rev-vdW-DF2 run on SiCl2SiCl3 adsorbed on Si-terminated CoSi2(111) precovered with 2.7 Co per nm², 1.12 nm² cell (remark: an adsorbate has partly split) finished: total net Bader charge summed over the adsorbate atoms = -0.14 e, ΔΦ (after minus before adsorption) = 0.42 eV, upper end of the adsorbate's harmonic vibrational spectrum = 536 1/cm
RPBE//rev-vdW-DF2 run on the reaction Ru(cymene)(chd)* → Ru(cyclo[CH2CHCHCHCHCH])(cymene)* + H* on Ru(0001) precovered with 10.1 H per nm², 1.59 nm² cell, chd: 1,3-cyclohexadiene, cymene: p-cymene (remark: the search may have missed a lower arrangement of the layer) finished: change in transition-state energy from the clean surface, with both energies relative to the gas = 0.31 eV
HSE06 run on diamond cubic Si (space group Fd-3m), interstitial H next to interstitial O, charge 0, spin 1/2, about Cs symmetry, nucleus: Si with 1 O at 1.65 Å and 3 Si at 2.33 to 2.35 Å, 4.47 Å from the atom with the most spin (remark: this charge is never the stable one; probably depends on the cell's size; the isotropic part lacks core polarization) finished: ²⁹Si HFC A_xx (principal value of smallest magnitude) = -16.9 MHz, ²⁹Si principal hyperfine coupling constant (intermediate in magnitude) = -17.0 MHz, ²⁹Si principal hyperfine coupling constant of largest magnitude = -19.0 MHz
RPBE on r2SCAN+rVV10 geometries run on one Pd atom on substrate-free monolayer 1H-MoSe2 with a Mo-centred vacancy including three of its first-shell Se atoms (cut from the top face) (remark: not checked against measurements; leaving the opening costs more) finished: through-sheet diffusion barrier from above, starting at the landing site = 0.65 eV, crossing barrier from the lower face to the upper face, with the landed adatom as initial state = 0.00 eV
r²SCAN run on molybdenum monophosphide (MoP) (space group #187), free-standing 1.75 nm thick (0001) film, 11-atomic-layer slab, Mo termination on both surfaces, ordered O overlayer adsorbed on the upper one at a coverage of 5.5 atoms/nm², 300 K, current ∥ [11-20], atomic-sphere projection finished: ballistic conductance fraction on the O adatoms = 0.7 %, layer-resolved ballistic conductance fraction (layer 1 from the top, Mo plane) = 15.9 %, layer-resolved ballistic conductance fraction (layer 2 from the top, P plane) = 0.4 %, layer-resolved ballistic conductance fraction (layer 3 from the top, Mo plane) = 16.0 %, layer-resolved ballistic conductance fraction (layer 4 from the top, P plane) = 0.7 %, layer-resolved ballistic conductance fraction (layer 5 from the top, Mo plane) = 13.2 %
r2SCAN + dilute-defect thermodynamics run on Al5Mo (space group #167), Mo_Al defect, site symmetry 3., multiplicity 12 (remark: not checked against measurements) finished: E_f^eff (300 °C, stoichiometric) = 2.37 eV, effective formation energy at 300 °C with 0.2 at.% excess Al = 3.30 eV, effective formation energy at 300 °C with 0.2 at.% excess Mo = -0.02 eV
PBEsol on HSE06 geometries run on sapphire (aluminum(III) oxide), C_i defect, charge +1, spin 1/2, about C1 symmetry, nucleus: Al with 6 O at 1.84 to 2.03 Å, 2.5 Å from the atom with the most spin (remark: this charge is never the stable one) finished: ²⁷Al nuclear quadrupole coupling constant (NQCC) = 3.24 MHz, Voronoi spin population of the atom = 0.008 electrons
HSE06 on r2SCAN geometries run on non-crystalline In–Ga–Zn oxide with [In]:[Ga]:[Zn] = 2:1:1, O atom (bonded to 2 Ga and 1 Zn at 1.85 to 2.06 Å), quenched structure 1, no defects (remark: such values missed their lab check; a learned potential made the glass) finished: nuclear quadrupole coupling constant C_Q of ¹⁷O = 4.61 MHz